Computed values

* reactant complex of the gas-phase ligand exchange MoH2Cp2 + Al(N(CH3)2)3 → MoH(N(CH3)2)Cp2 + AlH(N(CH3)2)2, multiplicity: singlet: ωB97X-D3(BJ) molar entropy at 298 K and 1 bar referenced to the isolated reactants -181.4 J/(mol K), bond length d_Mo–Al of the additional bond between the two reacting species 3.01 Å, bond order (Mayer) of the additional Mo···Al bonding interaction between the reactants 0.39, bond length d_H–Al of the additional bond between the two reacting species 2.24 Å, bond order (Mayer) of the additional H···Al bonding interaction between the reactants 0.18, Hirshfeld charge of the first reactant fragment 0.37 e
* product complex of the gas-phase ligand exchange Ru(CH2CHCH2)2(cod) + BH3 → RuH(CH2CHCH2)(cod) + BH2CH2CHCH2, singlet; cod: 1,5-cyclooctadiene: ωB97X-D3(BJ) molar entropy at 298 K and 1 bar referenced to the isolated reactants -128.7 J/(mol K), bond length d_Ru–B of the additional bond between the two reacting species 2.22 Å, bond order (Mayer) of the additional Ru···B bonding interaction between the reactants 0.42, bond length d_Ru–H of the additional bond between the two reacting species 1.75 Å, bond order (Mayer) of the additional Ru···H bonding interaction between the reactants 0.35, Hirshfeld charge of the first reactant fragment 0.17 e
* pre-reaction complex of the gas-phase protolysis Ta(NH2)Br4 + NH3 → Ta(NH2)2Br3 + HBr, multiplicity: singlet: ωB97X-D3(BJ) molar entropy at 298 K and 1 bar referenced to the isolated reactants -135.7 J/(mol K), Hirshfeld charge of the first reactant fragment -0.23 e
* pre-reaction complex of the gas-phase protolysis Ru(NH2)Cl3 + NH3 → Ru(NH2)2Cl2 + HCl, multiplicity: singlet: ωB97X-D3(BJ) molar entropy at 298 K and 1 bar referenced to the isolated reactants -156.0 J/(mol K), Hirshfeld charge of the first reactant fragment -0.23 e
* reactant complex of the gas-phase oxidative addition Ir(Me-amd)(CO) + SiH2Cl2 → Ir(Me-amd)(SiH2Cl)Cl(CO), singlet; Me-amd: N,N'-dimethylacetamidinate: ωB97X-D3(BJ) molar entropy at 298 K and 1 bar referenced to the isolated reactants -177.3 J/(mol K), Hirshfeld charge of the first reactant fragment 0.08 e
* reactant complex of the gas-phase abstraction Rh(EtCp)(CO)2 + Cl → Rh(cyclo[C(CH2CH2)CHCHCHCH])(CO)2 + HCl, S = 1/2: ωB97X-D3(BJ) molar entropy at 298 K and 1 bar referenced to the isolated reactants -121.1 J/(mol K), bond length d_Rh–Cl of the additional bond between the two reacting species 2.60 Å, bond order (Mayer) of the additional Rh···Cl bonding interaction between the reactants 0.70, Hirshfeld charge of the first reactant fragment 0.43 e, fragment spin population of reactant 1 0.76
* the reactant complex of the gas-phase oxidative addition Ru(C6H6) + PH3 → RuH(C6H6)(PH2), triplet: ωB97X-D3(BJ) (ωB97X-V for some structures) molar entropy at 298 K and 1 bar referenced to the isolated reactants -130.9 J/(mol K)
* the reactant complex of the gas-phase insertion WOCl4 + SiHCl → WO(SiHCl2)Cl3, singlet: ωB97X-D3(BJ) molar entropy at 298 K and 1 bar referenced to the isolated reactants -163.4 J/(mol K), bond length d_W–H of the additional bond between the two reacting species 2.05 Å, bond order (Mayer) of the additional W···H bonding interaction between the reactants 0.29, Hirshfeld charge of the first reactant fragment 0.11 e
* product complex of the gas-phase ligand exchange Pt(CH3)3Cp + Al(CH3)3 → Pt(CH3)4 + Al(CH3)2Cp, multiplicity: singlet: ωB97X-D3(BJ) molar entropy at 298 K and 1 bar referenced to the isolated reactants -225.0 J/(mol K), bond length d_Pt–Al of the additional bond between the two reacting species 2.48 Å, bond order (Mayer) of the additional Pt···Al bonding interaction between the reactants 0.24, bond length d_Pt–C of the additional bond between the two reacting species 2.37 Å, bond order (Mayer) of the additional Pt···C bonding interaction between the reactants 0.34, Hirshfeld charge of the first reactant fragment 0.05 e
* reactant complex of the gas-phase ligand exchange Ti(CH3)2Cp2 + AlH3 → TiH(CH3)2Cp + AlH2Cp, multiplicity: singlet: ωB97X-D3(BJ) molar entropy at 298 K and 1 bar referenced to the isolated reactants -167.9 J/(mol K), bond length d_Ti–Al of the additional bond between the two reacting species 3.26 Å, bond order (Mayer) of the additional Ti···Al bonding interaction between the reactants 0.16, bond length d_C–Al of the additional bond between the two reacting species 2.19 Å, bond order (Mayer) of the additional C···Al bonding interaction between the reactants 0.47, Hirshfeld charge of the first reactant fragment 0.32 e
* pre-reaction complex of the gas-phase protolysis Ni(CH3O)Cl + CH3OH → Ni(CH3O)2 + HCl, total spin 1: ωB97X-D3(BJ) molar entropy at 298 K and 1 bar referenced to the isolated reactants -152.8 J/(mol K), Hirshfeld charge of the first reactant fragment -0.21 e, fragment spin population of reactant 1 1.95
* pre-reactive complex for gas-phase ligand exchange between WHCl4 and BH3 to form WH2Cl3 and BH2Cl, S = 1/2: ωB97X-D3(BJ) (ωB97X-V for some structures) molar entropy at 298 K and 1 bar referenced to the isolated reactants -163.0 J/(mol K)
* reactant complex of the gas-phase ligand exchange SnCl2 + SiH3N(CH3)2 → Sn(N(CH3)2)Cl + SiH3Cl, multiplicity: singlet: ωB97X-D3(BJ) molar entropy at 298 K and 1 bar referenced to the isolated reactants -181.9 J/(mol K), Hirshfeld charge of the first reactant fragment -0.21 e
* the reactant complex of the gas-phase protolysis TiI4 + PH3 → Ti(PH2)I3 + HI, singlet: ωB97X-D3(BJ) molar entropy at 298 K and 1 bar referenced to the isolated reactants -145.8 J/(mol K), Hirshfeld charge of the first reactant fragment -0.19 e
* the reactant complex of the gas-phase protolysis NiClI + HI → NiI2 + HCl, triplet: ωB97X-D3(BJ) molar entropy at 298 K and 1 bar referenced to the isolated reactants -112.6 J/(mol K), Hirshfeld charge of the first reactant fragment -0.28 e, fragment spin population of reactant 1 1.90
* product complex of the gas-phase ligand exchange Sb(N(CH3)2)3 + Al(CH3)3 → Sb(N(CH3)2)2(CH3) + Al(N(CH3)2)(CH3)2, multiplicity: singlet: ωB97X-D3(BJ) molar entropy at 298 K and 1 bar referenced to the isolated reactants -217.1 J/(mol K), bond length d_N–Al of the additional bond between the two reacting species 1.99 Å, bond order (Mayer) of the additional N···Al bonding interaction between the reactants 0.52, Hirshfeld charge of the first reactant fragment 0.10 e
* product complex of the gas-phase ligand exchange Ru(acac)2(CO)2 + AlCl3 → Ru(acac)Cl(CO)2 + Al(acac)Cl2, singlet; acac: acetylacetonate: ωB97X-D3(BJ) molar entropy at 298 K and 1 bar referenced to the isolated reactants -194.9 J/(mol K), bond length d_Ru–Cl of the additional bond between the two reacting species 2.37 Å, bond order (Mayer) of the additional Ru···Cl bonding interaction between the reactants 0.75, bond length d_O–Al of the additional bond between the two reacting species 1.96 Å, bond order (Mayer) of the additional O···Al bonding interaction between the reactants 0.45, Hirshfeld charge of the first reactant fragment 0.34 e
* post-reaction complex of the gas-phase protolysis Sc(N(CH3)2)3 + CH3OH → Sc(N(CH3)2)2(CH3O) + HN(CH3)2, multiplicity: singlet: ωB97X-D3(BJ) molar entropy at 298 K and 1 bar referenced to the isolated reactants -144.8 J/(mol K), Hirshfeld charge of the first reactant fragment 0.16 e
* the reactant complex of the gas-phase protolysis MoOCl3 + HN(CH3)2 → MoO(N(CH3)2)Cl2 + HCl, doublet: ωB97X-D3(BJ) molar entropy at 298 K and 1 bar referenced to the isolated reactants -188.1 J/(mol K), Hirshfeld charge of the first reactant fragment -0.27 e, fragment spin population of reactant 1 0.98
* the product complex of the gas-phase protolysis ScCl3 + HBr → ScBrCl2 + HCl, singlet: ωB97X-D3(BJ) molar entropy at 298 K and 1 bar referenced to the isolated reactants -118.1 J/(mol K), Hirshfeld charge of the first reactant fragment 0.07 e
* gas-phase Co(CH2CHCH2)(CO)3 + Si2Cl6 silylation product complex before separation into Co(SiCl3)(CO)3 and SiCl3CH2CHCH2, multiplicity: singlet: ωB97X-D3(BJ) molar entropy at 298 K and 1 bar referenced to the isolated reactants -186.9 J/(mol K), Hirshfeld charge of the first reactant fragment 0.06 e
* product complex of the gas-phase protolysis Rh(Me-amd)(CO)2 + CH3SH → Rh(CH3S)(CO)2 + HMe-amd, singlet; HMe-amd: N,N'-dimethylacetamidine, Me-amd: N,N'-dimethylacetamidinate: ωB97X-D3(BJ) molar entropy at 298 K and 1 bar referenced to the isolated reactants -162.8 J/(mol K), Hirshfeld charge of the first reactant fragment 0.18 e
* post-reactive complex for Sn(CH3)2Cl2 + Al(CH3)3 → Sn(CH3)3Cl + Al(CH3)2Cl (ligand exchange, gas phase), multiplicity: singlet: ωB97X-D3(BJ) molar entropy at 298 K and 1 bar referenced to the isolated reactants -169.2 J/(mol K), bond length d_Cl–Al of the additional bond between the two reacting species 2.41 Å, bond order (Mayer) of the additional Cl···Al bonding interaction between the reactants 0.46, Hirshfeld charge of the first reactant fragment 0.10 e
* the reactant complex of the gas-phase ligand exchange HfH2I2 + AlH3 → HfH3I + AlH2I, singlet: ωB97X-D3(BJ) molar entropy at 298 K and 1 bar referenced to the isolated reactants -155.5 J/(mol K), bond length d_Hf–Al of the additional bond between the two reacting species 2.63 Å, bond order (Mayer) of the additional Hf···Al bonding interaction between the reactants 0.57, bond length d_Hf–H of the additional bond between the two reacting species 2.11 Å, bond order (Mayer) of the additional Hf···H bonding interaction between the reactants 0.33, bond length d_H–Al of the additional bond between the two reacting species 1.69 Å
* reactant complex of the gas-phase reaction Mo(cyclo[CH2CHCHCHCHCHCH])(CO)2 + Si(NH2)(OSiH3)3 → MoH(NHSi(OSiH3)3)(cyclo[CH2CHCHCHCHCHCH])(CO)2, singlet; second reactant: a molecular model of an amino group on oxide; surface modeled: silicon oxynitride: ωB97X-D3(BJ) molar entropy at 298 K and 1 bar referenced to the isolated reactants -216.9 J/(mol K), Hirshfeld charge of the first reactant fragment -0.10 e
* pre-abstraction complex for WCl5 + GeH3 → WCl4 + GeH3Cl (gas phase), total spin 1: ωB97X-D3(BJ) molar entropy at 298 K and 1 bar referenced to the isolated reactants -149.0 J/(mol K), bond length d_W–Ge of the additional bond between the two reacting species 3.19 Å, bond order (Mayer) of the additional W···Ge bonding interaction between the reactants 0.24, bond length d_W–H of the additional bond between the two reacting species 2.01 Å, bond order (Mayer) of the additional W···H bonding interaction between the reactants 0.27, Hirshfeld charge of the first reactant fragment -0.16 e
* intermediate of the gas-phase ligand exchange Rh(EtCp)(chd) + AlH3 → RhH(chd) + AlH2(EtCp), singlet, with both the old and the new bonds; chd: 1,3-cyclohexadiene: ωB97X-D3(BJ) molar entropy at 298 K and 1 bar referenced to the isolated reactants -160.7 J/(mol K), bond length d_Rh–Al of the additional bond between the two reacting species 2.38 Å, bond order (Mayer) of the additional Rh···Al bonding interaction between the reactants 0.53, bond length d_Rh–H of the additional bond between the two reacting species 1.73 Å, bond order (Mayer) of the additional Rh···H bonding interaction between the reactants 0.41, Hirshfeld charge of the first reactant fragment 0.05 e
* reactant complex (RC) of the silylation Ta(CH3)3Cl2(g) + Si2H6(g) → Ta(SiH3)(CH3)2Cl2(g) + SiH3CH3(g), multiplicity: singlet: ωB97X-D3(BJ) molar entropy at 298 K and 1 bar referenced to the isolated reactants -130.6 J/(mol K), Hirshfeld charge of the first reactant fragment 0.03 e
* the reactant complex of the gas-phase abstraction Co(acac)2 + OH → Co(CH3C(O)CHC(CH2)O)(acac) + H2O, quintet; acac: acetylacetonate: ωB97X-D3(BJ) molar entropy at 298 K and 1 bar referenced to the isolated reactants -127.9 J/(mol K), bond length d_Co–O of the additional bond between the two reacting species 1.99 Å, bond order (Mayer) of the additional Co···O bonding interaction between the reactants 0.52, bond length d_C–O of the additional bond between the two reacting species 2.26 Å, bond order (Mayer) of the additional C···O bonding interaction between the reactants 0.32, Hirshfeld charge of the first reactant fragment 0.18 e
* intermediate of the gas-phase silylation Mo(N(CH3)2)4 + SiH2Cl2 → Mo(N(CH3)2)3(SiHCl2) + HN(CH3)2, on the singlet surface, old Mo-N bond retained and new H-N bond formed, other reacting bonds absent: ωB97X-D3(BJ) molar entropy at 298 K and 1 bar referenced to the isolated reactants -163.9 J/(mol K), bond length d_Mo–Cl of the additional bond between the two reacting species 2.71 Å, bond order (Mayer) of the additional Mo···Cl bonding interaction between the reactants 0.47, Hirshfeld charge of the first reactant fragment 0.40 e
* the reactant complex of the gas-phase ligand exchange SiH2I2 + Al(N(CH3)2)3 → SiHI2N(CH3)2 + AlH(N(CH3)2)2, singlet: ωB97X-D3(BJ) molar entropy at 298 K and 1 bar referenced to the isolated reactants -178.8 J/(mol K), bond length d_I–Al of the additional bond between the two reacting species 2.64 Å, bond order (Mayer) of the additional I···Al bonding interaction between the reactants 0.61, Hirshfeld charge of the first reactant fragment -0.06 e
* pre-reaction complex of the gas-phase protolysis AlCl2F + HF → AlClF2 + HCl, multiplicity: singlet: ωB97X-D3(BJ) molar entropy at 298 K and 1 bar referenced to the isolated reactants -125.1 J/(mol K), Hirshfeld charge of the first reactant fragment -0.23 e